{"formula": "Sn at the Σ5 (310)[001] symmetric tilt grain boundary in bcc Mo", "case": "substituting for Mo, 6.37 solute atoms per nm²", "xc": "LAK + Landauer transport", "remark": "the same calculation in r2SCAN missed its lab check on pure metals' clean boundaries; the solute changed the boundary's structure; may not be converged", "ΔRA relative to the clean boundary [fΩ m²]": 0.478, "ASR (area-specific resistance) [fΩ m²]": 1.18, "mean electron reflectance [%]": 58.3, "Landauer conductance divided by cross-sectional area [×10¹⁵ S/m²]": 0.4937}
{"formula": "P at the (221)[1-10] Σ9 STGB of fcc Ir", "case": "interstitial solute, 2.25×10¹⁴ atoms/cm²", "xc": "r2SCAN + Landauer transport", "remark": "this method missed its lab check on pure metals' clean boundaries; may not be converged", "ΔRA relative to the clean boundary [fΩ m²]": 0.064, "ASR (area-specific resistance) [fΩ m²]": 0.698, "mean electron reflectance [%]": 57.8, "Landauer conductance divided by cross-sectional area [×10¹⁵ S/m²]": 0.8276}
{"formula": "fcc Cu Σ3(112)[1-10] symmetric tilt GB with Ni solute", "case": "substituted for Cu, areal solute concentration 6.39 atoms/nm²", "xc": "PBEsol + Landauer transport", "remark": "the same calculation in r2SCAN missed its lab check on pure metals' clean boundaries; the solute hardly binds there; the solute's site lies off the boundary plane; may not be converged", "ΔRA relative to the clean boundary [fΩ m²]": 0.086, "ASR (area-specific resistance) [fΩ m²]": 0.190, "mean electron reflectance [%]": 17.6, "Landauer conductance divided by cross-sectional area [×10¹⁵ S/m²]": 0.9297}
{"formula": "Co substituting for Ru at the Σ3 (112)[1-10] symmetric tilt grain boundary in CsCl-type RuAl", "case": "GB solute coverage = 2.29 atoms nm⁻²", "xc": "r2SCAN + Landauer transport", "remark": "this method missed its lab check on pure metals' clean boundaries; what a magnetic solute adds depends strongly on the functional; the functionals differ on the solute's moment; may not be converged", "ΔRA relative to the clean boundary [fΩ m²]": 0.262, "ASR (area-specific resistance) [fΩ m²]": 0.918, "mean electron reflectance [%]": 55.6, "Landauer conductance divided by cross-sectional area [×10¹⁵ S/m²]": 0.6064}
{"formula": "Cl substituting for Cu at the (211) twin boundary in θ-CuAl2", "case": "GB solute coverage = 2.71 atoms nm⁻²", "xc": "r2SCAN + Landauer transport", "remark": "this method missed its lab check on pure metals' clean boundaries; may include another fault beside the boundary; the solute changed the boundary's structure; may not be converged", "ΔRA relative to the clean boundary [fΩ m²]": 0.161, "ASR (area-specific resistance) [fΩ m²]": 1.07, "mean electron reflectance [%]": 50.6, "Landauer conductance divided by cross-sectional area [×10¹⁵ S/m²]": 0.4705}
{"formula": "interstitial O at the asymmetric 86° grain boundary (8 -9 1 5)/(4 -3 -1 -15) in hcp Ru", "case": "site ranked 27 of 143 from the most stable by a learned potential, 0.97 solute atoms per nm²", "xc": "LAK + Landauer transport", "remark": "the same calculation in r2SCAN missed its lab check on pure metals' clean boundaries", "ΔRA relative to the clean boundary [fΩ m²]": 0.007, "ASR (area-specific resistance) [fΩ m²]": 0.829, "electron reflection coefficient R (mean), (8 -9 1 5) side incidence [%]": 54.7, "electron reflection coefficient R (mean), (4 -3 -1 -15) side incidence [%]": 60.6, "Landauer conductance divided by cross-sectional area [×10¹⁵ S/m²]": 0.6958}
{"formula": "interstitial C at the Σ3 (112)[1-10] symmetric tilt grain boundary in L12 Al3Sc", "case": "1.22 solute atoms per nm²", "xc": "PBEsol + Landauer transport", "remark": "the same calculation in r2SCAN missed its lab check on pure metals' clean boundaries; may not be converged", "ΔRA relative to the clean boundary [fΩ m²]": 0.12, "ASR (area-specific resistance) [fΩ m²]": 1.86, "mean electron reflectance [%]": 51.2, "Landauer conductance divided by cross-sectional area [×10¹⁵ S/m²]": 0.2755}
{"formula": "C54 TiSi2 (131) twin boundary with Cl substituting for Ti", "case": "2.74 solute atoms per square nanometre, a-axis shortest, c-axis longest", "xc": "r2SCAN + Landauer transport", "remark": "this method missed its lab check on pure metals' clean boundaries; the solute changed the boundary's structure; may not be converged", "ΔRA relative to the clean boundary [fΩ m²]": 0.24, "ASR (area-specific resistance) [fΩ m²]": 2.18, "mean electron reflectance [%]": 57.7, "Landauer conductance divided by cross-sectional area [×10¹⁵ S/m²]": 0.2641}
{"formula": "H at the Σ11 (113)[1-10] STGB in fcc Rh", "case": "interstitial solute, 2.78×10¹⁴ atoms/cm²", "xc": "r2SCAN + Landauer transport", "remark": "this method missed its lab check on pure metals' clean boundaries", "ΔRA relative to the clean boundary [fΩ m²]": 0.008, "ASR (area-specific resistance) [fΩ m²]": 0.203, "mean electron reflectance [%]": 32.4, "Landauer conductance divided by cross-sectional area [×10¹⁵ S/m²]": 1.597}
{"formula": "interstitial F at the Σ9 (221)[1-10] symmetric tilt grain boundary in fluorite CoSi2", "case": "2.36 solute atoms per nm²", "xc": "r2SCAN + Landauer transport", "remark": "this method missed its lab check on pure metals' clean boundaries; the solute changed the boundary's structure; may not be converged", "ΔRA relative to the clean boundary [fΩ m²]": 0.050, "ASR (area-specific resistance) [fΩ m²]": 2.04, "mean electron reflectance [%]": 62.3, "Landauer conductance divided by cross-sectional area [×10¹⁵ S/m²]": 0.3059}
{"formula": "Mn substituting for Al at the Σ3 (112)[1-10] symmetric tilt grain boundary in CsCl-type NiAl", "case": "GB solute coverage = 4.98 atoms nm⁻²", "xc": "LDA + Landauer transport", "remark": "the same calculation in r2SCAN missed its lab check on pure metals' clean boundaries; what a magnetic solute adds depends strongly on the functional; may not be converged", "ΔRA relative to the clean boundary [fΩ m²]": 0.289, "ASR (area-specific resistance) [fΩ m²]": 0.562, "mean electron reflectance [%]": 37.2, "Landauer conductance divided by cross-sectional area [×10¹⁵ S/m²]": 0.6611}